First-principles data

The (112) surface of ThPdGa5 (P4/mmm) was studied in r2SCAN (remark: on (112), nearest to Ga and Th), where its DFT-r2SCAN reaction barrier for H2S dissociation from the adsorbed molecular precursor equals 0.20 eV, its E_ads(dissociated H2S, adjacent fragments, r2SCAN) equals -1.15 eV and its r2SCAN transition-state energy for H2S dissociation equals -0.449 eV.
Sc5TeSe4 (Immm) was studied in r2SCAN, where its E_f equals -1.67 eV atom⁻¹.
Within r²SCAN+rVV10, Cd5Te4S (P3m1) is found to have a lowest antisite pair formation energy of 3.18 eV.
Within HSE06, monoclinic OsAl15Bi8As8 (No. 5) is found to have a theoretical bandgap energy of 0.00 eV.
Within r2SCAN, KNaS2O7 (P-1) is found to have a r2SCAN high-frequency relative permittivity of 2.25.
Within r2SCAN, cubic Zr12Zn12P (No. 216) (nonmagnetic calculation) is found to have a mean atomic volume of 18.1 Å³/atom.
Within the RPA on a reaction (on r²SCAN's orbitals, with some energies from r²SCAN), grossite CaAl4O7 (reaction: release_O2) (remark: from its rivals) is found to have a RPA decomposition energy per O2 released of 11.28 eV per molecule.
Bi3Nb12BO36 (Cm) was studied in r²SCANh, where its theoretical band gap with SOC equals 3.60 eV, its D_calc equals 5.70 g/cm³ and its energy above the convex hull of competing phases equals 80 meV per atom.
TaSe4 (P4/mcc) was studied in r2SCAN, where its D_calc equals 7.20 g/cm³, its energy above the convex hull of competing phases equals 46 meV per atom, its cohesive energy equals 4.17 eV atom⁻¹ and its DOS at the Fermi level equals 0.24 per eV per atom.
Within r²SCAN+U, perovskite CaMoO3 is found to have a net magnetic moment μ of 0.00 μB/atom.
orthorhombic Sc4O4Se3 (No. 38) was studied in r²SCAN+rVV10, where its electron effective mass m* equals 0.19 mₑ.
A dilute Cl impurity in orthorhombic YMoN2 (No. 62) was studied in r2SCAN, where its ΔH_sol(Cl on N site) equals 0.38 eV, its ΔH_sol(Cl on N site) at saturation equals 3.12 eV and its Cl_N defect relaxation volume ΔV_rel equals 11.2 Å³.
Within r²SCAN+rVV10, the (001) face of orthorhombic SiAsS (No. 52) is found to have a surface formation energy of 0.14 J m⁻².
Within r2SCAN, TiVGaN (P63mc) is found to have a B0 of 167 GPa.
LiScSeS (P3m1) was studied in r²SCAN+rVV10, where its B0 equals 53 GPa.
Within r2SCAN, the (110) face of tetragonal Ta7Mo5 (No. 123) is found to have a surface formation energy of 2.76 J m⁻².